First-principles data

Formula	Space group	Method	Shear modulus G [GPa]	Young modulus [GPa]
rhombohedral Ca₂BiBr (calcium bismuth bromide)	R3̄m	r²SCAN+rVV10	15	38